DFT results

Within r2SCAN, a Ga atom (neighbours O at 1.88, 1.88, 1.92 and 2.03 Å; H at 1.69 Å; nearest metal Ga at 3.01 Å; 1.69 Å from the defect) at an O vacancy holding one H (charge -1; as H on metal; the missing O was bonded to 1 In, 1 Ga and 1 Zn; nearest metals Ga at 1.7 Å, Zn at 1.7 Å, In at 2.4 Å, Ga at 2.6 Å and In at 2.9 Å) in amorphous InGaZnO4 (remark: such values missed their lab check; a learned potential made the glass; it may ionize in a larger cell; metals trap two of the electrons, and in HSE06 such forms are almost never as stable as charge +1) is found to have a ⁷¹Ga quadrupolar coupling constant C_Q of -11.1 MHz and a quadrupolar asymmetry of 0.86.
a shorted metal/ferroelectric/metal capacitor with a tetragonal PbTiO3 (001) film (space group P4mm) between a SrO-ended SrRuO3(001) bottom contact and an Al(001) top contact (17 cation planes thick, ending in TiO2, cubic perovskite SrRuO3 and fcc Al strained to fit the film, abrupt single-domain model, polarized away from the top interface) was studied in r2SCAN+rVV10 (remark: not checked against measurements; an electrode reconstructed; carriers spilled into the film in r2SCAN+rVV10, so barriers and fields reflect a pinned band edge, not the interface), where its ratio of the out-of-plane polarization in the middle of the film to that of the bulk equals 98 %.
C diffusion along the coincidence interface of Mo(110) with N-terminated wurtzite AlN(000-1) (matched at 6:5 surface cells, rotated by 19.5°, AlN strained by 1.4% and -0.6%) was studied in RPBE (remark: the same calculation in r2SCAN missed its lab check; an idealized interface), where its substitutional C energy relative to the most stable C site there equals 0.00 eV.
Within r2SCAN on HSE06 geometries, Mo_Ti in tetragonal O3SrTi (charge +1, spin 1/2, about C1 symmetry, nucleus: O with 1 Mo at 1.89 Å, 1 Ti at 2.10 Å and 2 Sr at 2.72 to 2.73 Å, 1.89 Å from the atom with the most spin) (remark: some of the distortion may be the host's own) is found to have a nuclear quadrupole coupling constant of ¹⁷O of -0.43 MHz and a Voronoi spin population of the atom of -0.014 electrons.
An O atom (bonded to 1 Al at 1.96 Å and 2 Zr at 1.99 to 2.13 Å; 2.3 Å from the defect's centre; 0.9 Å into the amorphous ZrO2 from the interface) at an O vacancy (charge 0; 1.1 Å into the amorphous Al2O3 from the interface) in a stack of amorphous Al2O3 capped with amorphous ZrO2 was studied in PBEsol ΔSCF on HSE06 geometries (remark: atoms' shifts narrowly missed their lab check; one small model of the interface), where its O 1s core-level shift relative to the same atom in the defect-free structure equals 0.14 eV, its initial-state term of ΔE_B(O 1s) relative to the same atom in the defect-free model equals 0.09 eV and its O 1s ΔBE, final-state part (with defect minus without, same atom) equals 0.05 eV.
Within r2SCAN+rVV10, the band of the O-H stretch of OH bonded to Hf (the 3rd highest in wavenumber of 3 such; one mode per cell) at the reacting site before the step Hf-O-H* + SiH(NMe2)3 → Hf-O-SiH(NMe2)2* + HNMe2 (earlier: HfCl4 binds at O-H and loses Cl as HCl, then H2O replaces the grafted group's Cl with OH, releasing HCl (three times)) on hydroxylated α-cristobalite SiO2(101) (single silanols, 4.9 OH/nm²) (1.6 nm² cell) (remark: not checked against measurements) is found to have an out-of-plane IR intensity per cell of 19 km/mol.
The band of the antisymmetric Ti-Cl stretch of Cl bonded to Hf and Ti (mixed with the antisymmetric Hf-O stretch of OH bonded to two Hf; one mode per cell) at the reacting site after the step O-H* + TiCl4 → O-TiCl3* + HCl on hydroxylated m-HfO2(-111) with 2.3 terminal and 2.3 bridging OH groups per nm² (1.3 nm² cell) was studied in r2SCAN+rVV10 (remark: not checked against measurements; the product may have lower forms; less sure, as it couples to atoms that were held), where its out-of-plane IR intensity per cell equals 0.3 km/mol.
Within ωB97M-V//ωB97X-D3(BJ), the RC of the gas-phase protolysis Pt(acac)2 + (CH3)2NNH2 -> Pt(CH3N(CH3)NH)(acac) + Hacac (singlet; Hacac: acetylacetone (enol), acac: acetylacetonate) (remark: not checked against measurements) is found to have a H(298 K) − ΣH(free reactants, 298 K) of -29.1 kJ/mol.
Within r2SCAN with HSE06 band edges, interstitial Fe in MgZn7Se8 [F-43m] (an ordered alloy) (remark: a lower state may be missing; less sure for a partly filled d or f shell; a charge may not be stable; an unsure finite-size correction; the host's gap may be too narrow) is found to have a (3+/2+) CTL above the VBM of 0.03 eV and a (3+/2+) CTL below the CBM of 2.47 eV.
Within rev-vdW-DF2//r2SCAN+rVV10, the ligand transfer O* + MoF6 → O-MoF5* + F*, which hands F to a top Al atom (originally bonded to 3 O) on bare amorphous Al2O3 (1.11 nm² cell) (remark: not checked against measurements; one patch of a glass that a learned potential made) is found to have a reaction energy from the separated reactants to the product of -2.23 eV.
An O atom (bonded to 3 In and 1 Zn; to 3 In without the defect; 3.56 Å from the defect) at an O vacancy (charge +2; the missing O was bonded to 4 In; nearest metals In at 1.7 Å, In at 2.5 Å, In at 2.7 Å, In at 2.7 Å and Zn at 3.5 Å) in amorphous In-Zn oxide (In:Zn = 1:1) was studied in LAK on r2SCAN geometries (remark: such values missed their lab check; a learned potential made the glass; the structure isn't a minimum in HSE06), where its ¹⁷O quadrupolar coupling constant C_Q equals 2.21 MHz.
A random distribution of Zn on the Co sublattice of CoSi2 [Fm-3m, no. 225] (5.8 per 100 lattice sites, or 17% of the Co sites) was studied in PBEsol, where its D_calc equals 4.97 g/cm3 and its volume dilatation referred to a perfect lattice of as many sites (uncertain by no less than 0.5 percentage points) equals 3.5 %.
polar orthorhombic (Pca21) HfO2 with In on 6.25% of the cation sites and compensating vacancies on 1.56% of the O sites ((001) film at +2% biaxial strain, one quasi-random Hf30In2O63 cell, uniform polarization reversal with oxygen crossing the cation planes, through Pbcm) was studied in r2SCAN (remark: not checked against measurements), where its transition-state energy for polarization switching, relative to the initial polar state equals 198.1 meV per formula unit, its energy difference between the reversed and initial states at fixed dopant positions equals 12.4 meV per formula unit and its c-axis spontaneous polarization, half the polarization change on switching equals 72.2 μC/cm2.
A triangular Cu island of 10 atoms on the (111) surface of Cu [Fm-3m, no. 225] (unreconstructed, one layer high on the crystal's own sites, 6×6 cell, bounded by A steps (square microfacets)) was studied in PBEsol, where its work function Φ equals 4.54 eV.
Within r2SCAN, a Zn atom (neighbours O at 1.96, 2.04, 2.10 and 2.30 Å; H at 1.68 Å; nearest metal Zn at 2.67 Å; 1.68 Å from the defect) at interstitial H (charge -1; as H on metal; nearest metals Zn at 1.7 Å, Zn at 1.8 Å, Zn at 2.8 Å, Zn at 3.3 Å and Zn at 3.4 Å) in amorphous Ga-Zn-O with Ga:Zn = 1:5 (remark: such values missed their lab check; a learned potential made the glass; usually not the lowest form at this charge) is found to have a C_Q (e²qQ/h) of ⁶⁷Zn of -18.8 MHz and a quadrupolar asymmetry of 0.24.
Sn-doped InSb (F-43m, 4.5×10²⁰ cm⁻³, 3.12% of Sb sites substituted) (periodic array of neutral dopants, at the undoped r2SCAN+rVV10 lattice, no spin-orbit coupling) was studied in r2SCAN (remark: not checked against measurements), where its computed band gap E_g of the undoped host equals 0.106 eV.
An O atom (neighbours In at 2.08 Å (which has 5 O), In at 2.18 Å (5 O), In at 2.24 Å (6 O), In at 2.53 Å (6 O); 1.98 Å from the defect) at an O vacancy (charge +2; the missing O was bonded to 3 In; nearest metals In at 2.0 Å, In at 2.0 Å, In at 2.2 Å, In at 3.4 Å and In at 3.4 Å) in amorphous In-Zn-O with In:Zn = 2:1 (1 eV broadening, energy scale calibrated to ZnO's measured peak) was studied in LAK with a full core hole on r2SCAN geometries (remark: not checked against measurements; a learned potential made the glass), where its O K-edge XAS peak cross-section (1st of 4 peaks) equals 1.06 Mb, its σ_abs at O K-edge peak 2 of 4 equals 0.83 Mb, its oxygen K-edge X-ray absorption cross section at peak 3 of 4 equals 0.46 Mb and its photoabsorption cross-section σ at O K-edge peak 4 of 4 equals 0.41 Mb.
Within LDA on r2SCAN+rVV10 geometries, a shorted capacitor of polar (Pca21) ZrO2 (001) between Ti-ended TiN(111) electrodes (8 cation planes thick, rock-salt TiN strained to fit the film, abrupt single-domain model, polarization counted from cubic fluorite, with 1/2 O added and 1/2 H added for each outermost cation at its top interface) (remark: not checked against measurements; a band edge is near the Fermi level in r2SCAN+rVV10, so carriers may spill into the film; electrons in the film probably pin an interface's barrier; such voltages were far off in lab checks, mostly with the wrong sign) is found to have a (φ_n^top − φ_n^bottom)/e at zero displacement field of 0.19 V.
P_C at a 90° C-core Shockley partial on the (0001) basal plane of CSi [P63mc, no. 186] (4H polytype, Burgers vector 1/3⟨1-100⟩, line along ⟨11-20⟩, glide plane (0001), core structure: glide set, with the double-period reconstruction, one defect per 12.3 Å of line) was studied in r2SCAN (remark: this method missed its lab check in Si), where its binding energy to the dislocation in charge state +1 (positive = attractive) equals 1.77 eV.
Within rev-vdW-DF2, the reaction Rh(C2H4)2(acac)* → Rh(C2H4)2* + acac* on Rh(211) precovered with 1.7 acac per nm² (1.78 nm² cell, acac: acetylacetonate) (remark: a lower path may have been missed; DFT didn't follow the whole path) is found to have a Rh-O bond length in the transition state (breaking bond) of 2.81 Å, an imaginary frequency of the transition state (magnitude, rigid slab) of 59 cm-1, a net Bader charge of the adsorbate at the transition state of -0.49 e and a ZPE correction to E_a,fwd of -0.18 eV.
a single Sb adatom at an A step (with a square microfacet) of Zn(0001) was studied in RPBE (remark: not checked against measurements), where its step-foot adsorption energy, E_ads = E(slab+atom) − E(slab) − E(atom) equals -2.714 eV.
Within r2SCAN molecular dynamics, one impact of a neutral 50 eV Ar atom on Mo(110) surface with θ_O = 0.5 ML in threefold hollow sites and (2×1) order (incident along the normal, aimed at a point 0.1 Å from the middle of the widest gap between the top atoms, on a line that passes 1.57 Å from Mo 0.1 Å below the top and 1.60 Å from Mo 0.1 Å below the top, slab at 0 K) (remark: not checked against measurements; one trajectory, not a mean) is found to have a number of substrate bonds left broken of 0.00.
the aqueous cleavage of the Si-Si bond of SiF2-Si on an edge of a ten-atom cage cut from silicon and capped with H, as on a (100) face (a cluster model of silicon) by F⁻ with NH4⁺ (3 further explicit waters, etchant at 1 mol/L, its parts already together, associative path) was studied in LC-ωPBE-D3(BJ)/SMD//B3LYP-D4 (remark: this method missed its lab check; in ωB97M-V/SMD it lies below a neighboring minimum, so is no barrier from that side), where its Gibbs energy ΔG of transition state 3 (silicon–oxygen bond formation) at 25 °C with respect to the reactants at infinite separation equals 63.5 kJ/mol.
Within HSE06 on r2SCAN geometries, a Zn atom (bonded to 4 O; 3.62 Å from the defect) at an O vacancy (charge +2; the missing O was bonded to 3 Zn; nearest metals Zn at 2.1 Å, Zn at 2.7 Å, Zn at 2.7 Å, Ga at 3.2 Å and Zn at 3.3 Å) in amorphous Ga-Zn-O with Ga:Zn = 1:2 (remark: such values missed their lab check; a learned potential made the glass; includes a lasting rearrangement of the glass) is found to have a C_Q (e²qQ/h) of ⁶⁷Zn of 25.4 MHz.
Mo_Zn in zincite (OZn) (charge +2, spin 1, about C3v symmetry, nucleus: Mo with 5 O at 1.91 to 2.19 Å, part of the defect and with the most spin) was studied in DD-PBE0 on HSE06 geometries, where its Voronoi spin population of the atom equals 1.618 electrons.
Within RPBE//rev-vdW-DF2, the reaction Al(CH3)* → Al* + CH3* on Al-terminated Al3Ta(110) precovered with 9.3 C per nm² (1.4 nm² cell) (remark: the layer has a lower arrangement that the search missed; the surface itself rearranges; counts from the reactant's rearranged layer; the top may be too high, as its layer is in a higher form than the reactant's; the search may have missed a lower arrangement of the layer; may include a further rebuilding of the surface; it binds differently on the clean surface) is found to have a transition-state destabilization relative to the clean surface, both energies referenced to the gas (positive = less stable) of -1.04 eV.
Within r2SCAN on HSE06 geometries, Os on In's site in bixbyite In2O3 [Ia-3] (charge +1, spin 1, on the In site with 6 O at a mean 2.18 Å, about Ci symmetry, nucleus: O with 1 Os at 1.99 Å and 3 In at 2.22 to 2.29 Å, 1.99 Å from the atom with the most spin, mean of 2 alike) is found to have a nuclear quadrupole coupling constant of ¹⁷O of -2.81 MHz and a Voronoi spin population of the atom of 0.111 electrons.
Within r2SCAN, Zn diffusing by the vacancy mechanism in NV [P-6m2, no. 187] (on N's site, paired with a vacancy of N) (remark: a structure wasn't relaxed in its final electronic state) is found to have a Bader charge of Zn in the lowest-energy configuration of -0.60 e, a magnetic moment of Zn in the lowest-energy state of 0 μ_B, a relaxation volume in the lowest-energy state of 11.7 Å^3, a shortest Zn-V distance in the lowest-energy state of 2.17 Å and a shortest Zn-N distance in the lowest-energy state of 2.56 Å.
Within r2SCAN, Ge on Zr's site next to Si on Zr's site in monoclinic ZrO2 [P21/c] (in its lowest form at each charge) (remark: the supercell may bias an open shell's anisotropy; not checked against measurements) is found to have a minimum eigenvalue of the elastic dipole tensor P(q = +1), electron chemical potential at the VBM (positive for a defect that expands the host) of -12.1 eV, a middle of the three eigenvalues of the elastic dipole P, charge state q = +1, Fermi level pinned at the VBM, P > 0 for expansion of -7.9 eV and a P_max(q = +1, E_F = E_VBM), largest eigenvalue of the elastic dipole tensor (positive = expansion) of 1.7 eV.
initially bare rutile SnO2(110), after adsorbing 2.3 HBr per nm² (1.29 nm² cell) was studied in HSE06//r2SCAN+rVV10 (remark: sensitive to the slab's thickness), where its vacuum level shift relative to the unmodified surface, referenced to the electrostatic potential deep in the slab equals -0.11 eV.
Within r2SCAN+rVV10, polar orthorhombic (Pca21) Hf0.5Zr0.5O2 with Ta on 12.5% of the cation sites and N on 6.25% of the anion sites (stress-free, one quasi-random Hf14Zr14Ta4O60N4 cell) (remark: not checked against measurements) is found to have an a-axis length of 5.238 Å, a lattice constant b of 5.018 Å and a c-axis lattice constant of 5.055 Å.
Within r2SCAN, Cr_i in a-SiCN:H ([H] = 39 at.%) (charge 0, mean over cells' lowest sites) (remark: the glass is a bond-switching model) is found to have a net Bader charge of Cr of 1.03 e and a total spin magnetic moment of 4 μ_B.